Calculated properties

rhombohedral ScSbSe$_{2}$ (R-3m) by r2SCAN+rVV10 -> bulk modulus B$_{0}$ 57 GPa
ScTiO (P4/nmm) by GGA-PBEsol -> cell volume per atom 12.9 Å³ per atom
double perovskite Sr$_{2}$CaTeO$_{6}$(11-1) by r²SCAN -> surface energy 1.25 J/m^2
Zn4Se3S (R3m) by HSE -> calculated band gap 2.40 eV
Cs$_{2}$AgSbCl$_{6}$ double perovskite by rev-vdW-DF2 -> magnetic moment per atom 0.00 μ_B/atom
tetragonal BaAlGeF (P4/nmm) by r2SCAN+rVV10 -> visible light transmission (VLT) at 10 nm film thickness 55 %, Q$_{LSP}$ (−ε′/ε″) at 633 nm 0.00, R(633 nm) 31 %, polarization contrast in reflectance at 633 nm 5 points, avg. imaginary dielectric constant from band-to-band transitions (800–2500 nm) 2.1, spectrally averaged (700–1350 nm) volume-normalised absorption of a small nanosphere in water 1.35 μm² per μm³
ErTeI (Pmmn) by r2SCAN+rVV10 -> cell volume per atom 37.0 Å³ per atom
zinc-blende ZnSe by r²SCAN -> calculated band gap 1.87 eV [lab value: band gap = 2.67 eV (zincblende)]
cubic Sr$_{6}$ZrO$_{8}$ (strontium zirconium oxide) (Fm-3m) by r²SCAN -> rigidity modulus 59 GPa, Young's modulus of elasticity 145 GPa
NaHgF3 (Pnma), (010) surface by r2SCAN+rVV10 -> surface energy 0.42 J/m^2
orthorhombic Bi$_{4}$O$_{4}$Se$_{3}$ (Amm2) by r²SCAN -> cell volume per atom 19.8 Å³ per atom
orthorhombic GdSbTe$_{3}$ (Pnma) by r2SCAN+rVV10 -> formation energy -0.85 eV per atom
trigonal MgHgSeS (P3m1) by Boltzmann equation in r2SCAN+rVV10 -> ratio of coherence conductivity κ$_{c}$ to total lattice thermal conductivity κ$_{L}$ at 300 K (BTE with the r2SCAN functional) 3.63 %, ratio of maximum to minimum directional lattice thermal conductivity at 300 K from the Boltzmann transport equation with the r2SCAN functional 1.75, 300 K lattice thermal conductivity (LTC) in the lowest-κ direction from r2SCAN Boltzmann transport calculations 1.36 W m-1 K-1, mean relative phonon linewidth at 300 K (BTE, r2SCAN) 4.91 %, average lattice thermal conductivity at 300 K (r2SCAN+rVV10) 2.04 W m-1 K-1
tetragonal NdScGe (neodymium scandium germanide) (I4/mmm), (001) surface by r2SCAN+rVV10 -> workfunction 2.60 eV
Mg2Ga2TeS4 (P-3m1) by r2SCAN+rVV10 -> cutoff MFP giving half of the total lattice thermal conductivity at 300 K by the BTE with the r2SCAN meta-GGA 29.5 nm, 4ph scattering rate Γ$_{4ph}$ normalised by the total rate for heat-carrying modes at 300 K (BTE with r2SCAN force constants) 6.1 %
orthorhombic K$_{2}$AgTaTe$_{4}$ (potassium silver tantalum telluride) (Fddd) by strained cells' stresses (r2SCAN+rVV10) -> P-wave modulus (AMSET input) 26 GPa